InGaZnO$_{4}$ (amorphous, low density, 4.75 g/cm³), O atom (neighbours Ga at 1.85 Å (which has 4 O), Zn at 1.91 Å (3 O), Ga at 1.92 Å (3 O); 3.11 Å from the defect) at an O vacancy holding two H (charge +1; as H2; the missing O was bonded to 1 Ga and 2 Zn; nearest metals Ga at 1.8 Å, Zn at 2.6 Å, Zn at 2.8 Å, In at 3.1 Å and Ga at 3.7 Å) / HSE06 on r²SCAN geometries (remark: a learned potential made the glass; the structure isn't a minimum in HSE06; this form is never the stable one in HSE06) / local s spin magnetization inside the PAW sphere 0.011 electrons / spin-up minus spin-down p occupancy of the atom's PAW sphere 0.063 electrons